Computed values

Task: estimate the HSE06 on r2SCAN geometries result for an O atom (bonded to 3 In and 1 Zn at 1.93 to 2.18 Å) in a-InGaZnO$_4$ (defect-free, quenched sample 8) (remark: such values missed their lab check; a learned potential made the glass).
Answer: ¹⁷O QCC (C_Q) 1.58 MHz

Task: estimate the LAK on r2SCAN geometries result for an O atom (bonded to 3 Ga; 1.79 Å from the defect) at an O vacancy holding two H (charge +2; as one H on metal and a hydroxyl; the missing O was bonded to 1 In and 2 Ga; nearest metals Ga at 1.8 Å, In at 2.1 Å, Ga at 2.2 Å, In at 3.3 Å and Ga at 3.6 Å) in amorphous indium-gallium oxide (1:2 In:Ga) (remark: such values missed their lab check; a learned potential made the glass; the structure isn't a minimum in HSE06).
Answer: ¹⁷O QCC (C_Q) -4.04 MHz

Q: What does r2SCAN meta-GGA give for an O atom (bonded to 1 Ga and 3 Zn; 3.48 Å from the defect) at interstitial H (charge -1; as H on metal; nearest metals Ga at 1.6 Å, Ga at 2.4 Å, Zn at 2.5 Å, Zn at 3.0 Å and In at 3.5 Å) in amorphous 2:2:1 indium-gallium-zinc oxide (remark: such values missed their lab check; a learned potential made the glass; usually not the lowest form at this charge; includes a lasting rearrangement of the glass; the sign means little, as η is near 1)?
A: The ¹⁷O QCC (C_Q) is 3.05 MHz and the quadrupolar asymmetry parameter η$_Q$ is 0.96.

Task: estimate the HSE06 on r2SCAN geometries result for an O atom (bonded to 1 In, 1 Ga and 1 Zn at 1.80 to 2.02 Å) in amorphous 1:3:6 indium-gallium-zinc oxide (defect-free, quenched sample 3) (remark: such values missed their lab check; a learned potential made the glass).
Answer: ¹⁷O QCC (C_Q) 4.34 MHz

Q: What does HSE06 on r2SCAN geometries give for an O atom (bonded to 3 In; to 4 In without the defect; 3.05 Å from the defect) at interstitial H (charge -1; as a hydroxyl; nearest metals In at 2.6 Å, In at 2.7 Å, In at 2.8 Å, In at 2.9 Å and In at 2.9 Å) in a-In$_2$O$_3$ (remark: such values missed their lab check; a learned potential made the glass; it may ionize in a larger cell; metals trap two of the electrons, and in HSE06 such forms are almost never as stable as charge +1; includes a lasting rearrangement of the glass)?
A: The ¹⁷O QCC (C_Q) is 4.46 MHz.

Task: estimate the LAK on r2SCAN geometries result for an O atom (bonded to 1 Ga and 2 Zn at 1.79 to 1.94 Å) in amorphous In-Ga-Zn oxide (In:Ga:Zn = 1:1:4) (defect-free, quenched sample 1) (remark: such values missed their lab check; a learned potential made the glass).
Answer: ¹⁷O QCC (C_Q) 4.92 MHz

Q: What does HSE06 on r2SCAN geometries give for an O atom (bonded to 1 In and 2 Ga; 2.83 Å from the defect) at an O vacancy holding one H (charge +1; as H on metal; the missing O was bonded to 1 In, 2 Ga and 1 Zn; nearest metals Ga at 1.8 Å, In at 2.0 Å, Ga at 2.5 Å, Zn at 2.6 Å and Ga at 3.7 Å) in amorphous 1:2:1 indium-gallium-zinc oxide (remark: such values missed their lab check; a learned potential made the glass)?
A: The ¹⁷O QCC (C_Q) is 5.23 MHz.

Task: estimate the LAK on r2SCAN geometries result for an O atom (bonded to 3 In and 1 Zn at 1.90 to 2.38 Å) in amorphous 4:1:1 indium-gallium-zinc oxide (defect-free, quenched sample 4) (remark: such values missed their lab check; a learned potential made the glass).
Answer: ¹⁷O QCC (C_Q) -2.80 MHz

Q: What does LAK on r2SCAN geometries give for an O atom (bonded to 4 Zn at 1.92 to 2.15 Å) in amorphous indium-zinc oxide (1:3 In:Zn) (defect-free, quenched sample 3) (remark: such values missed their lab check; a learned potential made the glass)?
A: The ¹⁷O QCC (C_Q) is 3.00 MHz.

Q: What does LAK on r2SCAN geometries give for an O atom (bonded to 3 Ga; 2.86 Å from the defect) at interstitial H (charge +1; as a hydroxyl; nearest metals Ga at 2.2 Å, Zn at 2.4 Å, Zn at 2.5 Å, Zn at 2.6 Å and Ga at 2.7 Å) in amorphous Ga-Zn oxide (Ga:Zn = 1:1) (remark: such values missed their lab check; a learned potential made the glass)?
A: The ¹⁷O QCC (C_Q) is 4.50 MHz.

Task: estimate the LAK on r2SCAN geometries result for an O atom (bonded to 2 In and 1 Zn; 3.16 Å from the defect) at an O vacancy holding one H (charge +1; as H on metal; the missing O was bonded to 3 In; nearest metals In at 1.8 Å, In at 2.1 Å, In at 3.5 Å, In at 3.6 Å and In at 3.6 Å) in amorphous indium-zinc oxide (2:1 In:Zn) (remark: such values missed their lab check; a learned potential made the glass; includes a lasting rearrangement of the glass).
Answer: ¹⁷O QCC (C_Q) 4.42 MHz

Task: estimate the r2SCAN meta-GGA result for an O atom (bonded to 3 In and 1 Ga; 2.86 Å from the defect) at an O vacancy holding one H (charge +1; as H on metal; the missing O was bonded to 2 In and 1 Ga; nearest metals Ga at 1.6 Å, In at 2.2 Å, In at 2.6 Å, In at 3.2 Å and In at 3.6 Å) in amorphous 3:1:1 indium-gallium-zinc oxide (remark: such values missed their lab check; a learned potential made the glass).
Answer: ¹⁷O QCC (C_Q) -1.86 MHz and quadrupolar asymmetry parameter η$_Q$ 0.25

Task: estimate the LAK on r2SCAN geometries result for an O atom (bonded to 4 In; 3.79 Å from the defect) at an O vacancy holding two H (charge 0; as two H on metals; the missing O was bonded to 3 In and 1 Zn; nearest metals In at 2.1 Å, In at 2.2 Å, Zn at 2.3 Å, In at 3.1 Å and In at 3.2 Å) in amorphous 10:1:1 indium-gallium-zinc oxide (remark: such values missed their lab check; a learned potential made the glass).
Answer: ¹⁷O QCC (C_Q) 3.16 MHz

Q: What does HSE06 on r2SCAN geometries give for an O atom (bonded to 1 Ga and 3 Zn; 3.12 Å from the defect) at interstitial H (charge -1; as H on metal; nearest metals Zn at 1.6 Å, Zn at 1.7 Å, Zn at 2.2 Å, Zn at 2.8 Å and Zn at 3.2 Å) in amorphous gallium-zinc oxide (1:5 Ga:Zn) (remark: such values missed their lab check; a learned potential made the glass; usually not the lowest form at this charge; includes a lasting rearrangement of the glass)?
A: The ¹⁷O QCC (C_Q) is 1.46 MHz.

Q: What does r2SCAN meta-GGA give for an O atom (bonded to 1 In and 2 Ga at 1.79 to 2.04 Å) in amorphous 1:3:2 indium-gallium-zinc oxide (defect-free, quenched sample 5) (remark: such values missed their lab check; a learned potential made the glass)?
A: The ¹⁷O QCC (C_Q) is 4.41 MHz and the quadrupolar asymmetry parameter η$_Q$ is 0.24.

Q: What does LAK on r2SCAN geometries give for an O atom (bonded to 4 In at 2.16 to 2.48 Å) in amorphous indium-zinc oxide (1:1 In:Zn) (defect-free, quenched sample 2) (remark: such values missed their lab check; a learned potential made the glass)?
A: The ¹⁷O QCC (C_Q) is 2.54 MHz.

Task: estimate the r2SCAN meta-GGA result for an O atom (bonded to 1 In, 2 Ga and 1 Zn; 2.69 Å from the defect) at interstitial H (charge -1; as H on metal; nearest metals Zn at 1.7 Å, In at 1.9 Å, In at 2.8 Å, Zn at 3.0 Å and Zn at 3.2 Å) in amorphous 3:1:2 indium-gallium-zinc oxide (remark: such values missed their lab check; a learned potential made the glass; usually not the lowest form at this charge; includes a lasting rearrangement of the glass).
Answer: ¹⁷O QCC (C_Q) -3.32 MHz and quadrupolar asymmetry parameter η$_Q$ 0.59

Task: estimate the r2SCAN with semicore states result for an O atom (bonded to 3 In and 1 Ga at 2.06 to 2.22 Å) in amorphous indium-gallium oxide (1:1 In:Ga) (defect-free, quenched sample 4) (remark: such values missed their lab check; a learned potential made the glass).
Answer: ¹⁷O QCC (C_Q) 1.61 MHz

Task: estimate the r2SCAN meta-GGA result for an O atom (bonded to 2 In and 2 Zn at 1.90 to 2.29 Å) in amorphous 2:1:2 indium-gallium-zinc oxide (defect-free, quenched sample 1) (remark: such values missed their lab check; a learned potential made the glass).
Answer: ¹⁷O QCC (C_Q) 2.06 MHz and quadrupolar asymmetry parameter η$_Q$ 0.81

Q: What does r2SCAN meta-GGA give for an O atom (bonded to 4 In at 2.14 to 2.32 Å) in amorphous indium-zinc oxide (5:1 In:Zn) (defect-free, quenched sample 1) (remark: such values missed their lab check; a learned potential made the glass)?
A: The ¹⁷O QCC (C_Q) is -1.81 MHz and the quadrupolar asymmetry parameter η$_Q$ is 0.51.

Q: What does r2SCAN with semicore states give for an O atom (bonded to 1 In and 2 Ga at 1.84 to 2.20 Å) in amorphous 1:1:2 indium-gallium-zinc oxide (defect-free, quenched sample 5) (remark: such values missed their lab check; a learned potential made the glass)?
A: The ¹⁷O QCC (C_Q) is 5.13 MHz.

Task: estimate the LAK on r2SCAN geometries result for an O atom (bonded to 4 Ga; to 3 Ga without the defect; 2.56 Å from the defect) at interstitial H (charge -1; as a hydroxyl; nearest metals Ga at 2.5 Å, Ga at 2.5 Å, Zn at 2.9 Å, Ga at 3.0 Å and Ga at 3.2 Å) in amorphous gallium-zinc oxide (2:1 Ga:Zn) (remark: such values missed their lab check; a learned potential made the glass; metals trap two of the electrons, and in HSE06 such forms are almost never as stable as charge +1; includes a lasting rearrangement of the glass).
Answer: ¹⁷O QCC (C_Q) -2.34 MHz

Q: What does r2SCAN meta-GGA give for an O atom (bonded to 3 In; 2.70 Å from the defect) at interstitial H (charge -1; as H on metal; nearest metals In at 1.7 Å, In at 2.1 Å, Zn at 2.5 Å, In at 3.2 Å and In at 3.4 Å) in amorphous 2:1:1 indium-gallium-zinc oxide (remark: such values missed their lab check; a learned potential made the glass; usually not the lowest form at this charge; includes a lasting rearrangement of the glass)?
A: The ¹⁷O QCC (C_Q) is 4.63 MHz and the quadrupolar asymmetry parameter η$_Q$ is 0.12.

Task: estimate the LAK on r2SCAN geometries result for an O atom (bonded to 4 In at 2.09 to 2.24 Å) in amorphous In-Ga oxide (In:Ga = 3:1) (defect-free, quenched sample 4) (remark: such values missed their lab check; a learned potential made the glass).
Answer: ¹⁷O QCC (C_Q) 1.70 MHz